First-principles data

compound  space group  method  result
YScSe2  P63/mmc  r2SCAN  integrated solar absorptance A_sol of an optically flat surface 66 %; plasmonic quality factor −ε1/ε2 at 633 nm 0.00; reflectance at 633 nm 25 %; T_vis (10 nm film) 59 %
pyrite-type PdAs₂  -  r2SCAN  integrated solar absorptance A_sol of an optically flat surface 42 %; plasmonic quality factor −ε1/ε2 at 633 nm 0.00; reflectance at 633 nm 58 %; light transmittance τv of a layer of thickness 10 nm under daylight illumination 13 %; variation of reflectance R with polarisation at 633 nm 0 points; mean interband contribution to Im ε between 800 and 2500 nm 29.3
orthorhombic Sr₃In₂Ge  No. 63  r²SCAN+rVV10  integrated solar absorptance A_sol of an optically flat surface 53 %; plasmonic quality factor −ε1/ε2 at 633 nm 0.00; reflectance at 633 nm 45 %; light transmittance τv of a layer of thickness 10 nm under daylight illumination 28 %; variation of reflectance R with polarisation at 633 nm 24 points
VPt8  I4/mmm  r2SCAN  integrated solar absorptance A_sol of an optically flat surface 24 %; plasmonic quality factor −ε1/ε2 at 633 nm 0.85; reflectance at 633 nm 78 %; light transmittance τv of a layer of thickness 10 nm under daylight illumination 12 %
tetragonal CaIr₂In₇  No. 139  r2SCAN  integrated solar absorptance A_sol of an optically flat surface 34 %; plasmonic quality factor −ε1/ε2 at 633 nm 0.45; reflectance at 633 nm 64 %; light transmittance τv of a layer of thickness 10 nm under daylight illumination 26 %; variation of reflectance R with polarisation at 633 nm 1 points; mean interband contribution to Im ε between 800 and 2500 nm 34.8
hexagonal Y₂PdGe₃  No. 191  r2SCAN  integrated solar absorptance A_sol of an optically flat surface 50 %; plasmonic quality factor −ε1/ε2 at 300 nm 0.25; reflectance at 300 nm 49 %; light transmittance τv of a layer of thickness 10 nm under daylight illumination 21 %; variation of reflectance R with polarisation at 300 nm 14 points
hexagonal LuHg₂  No. 191  r²SCAN+rVV10  integrated solar absorptance A_sol of an optically flat surface 36 %; plasmonic quality factor −ε1/ε2 at 633 nm 0.37; reflectance at 633 nm 60 %; light transmittance τv of a layer of thickness 10 nm under daylight illumination 30 %; variation of reflectance R with polarisation at 633 nm 10 points
orthorhombic Mg₆Hg₅  No. 72  r2SCAN  integrated solar absorptance A_sol of an optically flat surface 16 %; plasmonic quality factor −ε1/ε2 at 633 nm 1.59; reflectance at 633 nm 83 %; light transmittance τv of a layer of thickness 10 nm under daylight illumination 20 %; variation of reflectance R with polarisation at 633 nm 1 points; ratio of the second-largest to the largest principal plasma energy 0.89
orthorhombic MgCd  No. 51  r2SCAN  integrated solar absorptance A_sol of an optically flat surface 17 %; plasmonic quality factor −ε1/ε2 at 555 nm 1.49; reflectance at 555 nm 84 %; light transmittance τv of a layer of thickness 10 nm under daylight illumination 15 %; variation of reflectance R with polarisation at 555 nm 3 points
rhombohedral Pd₅HgIn₄  No. 166  r2SCAN  integrated solar absorptance A_sol of an optically flat surface 28 %; plasmonic quality factor −ε1/ε2 at 800 nm 5.66; reflectance at 800 nm 92 %; light transmittance τv of a layer of thickness 10 nm under daylight illumination 54 %
CaPt2Si  P6222  r2SCAN  integrated solar absorptance A_sol of an optically flat surface 48 %; plasmonic quality factor −ε1/ε2 at 800 nm 0.16; reflectance at 800 nm 55 %; light transmittance τv of a layer of thickness 10 nm under daylight illumination 35 %; variation of reflectance R with polarisation at 800 nm 2 points
YPd2Sn  Fm-3m  r2SCAN  integrated solar absorptance A_sol of an optically flat surface 44 %; plasmonic quality factor −ε1/ε2 at 633 nm 0.42; reflectance at 633 nm 57 %; light transmittance τv of a layer of thickness 10 nm under daylight illumination 42 %